B solute at the bcc W Σ13 (431)[-111] STGB, interstitial dopant, areal concentration 3.91×10¹⁸ m⁻² | r2SCAN + Landauer transport (remark: this method missed its lab check on pure metals' clean boundaries; the solute changed the boundary's structure; the functionals differ widely on the added resistance; may not be converged) | segregation-induced change in GB specific resistance -0.060 fΩ m² | RA 1.42 fΩ m² | mean probability of electron backscattering at the interface 53.8 % | G/A (Landauer) 0.3798 ×10¹⁵ S/m²
interstitial O at the asymmetric 52.2° grain boundary (3 -4 0)/(2 -11 10) (Σ75) in fcc Ir, site ranked 3 of 132 from the most stable by a learned potential, 0.9 solute atoms per nm² | PBEsol + spin-orbit coupling + Landauer transport (remark: the same calculation in r2SCAN missed its lab check on pure metals' clean boundaries) | segregation-induced change in GB specific resistance 0.066 fΩ m² | RA 0.678 fΩ m² | 1 − T̄ for electrons incident from the (3 -4 0) grain (T̄ = mean transmission probability) 57.0 % | 1 − T̄ for electrons incident from the (2 -11 10) grain (T̄ = mean transmission probability) 56.5 % | G/A (Landauer) 0.8371 ×10¹⁵ S/m²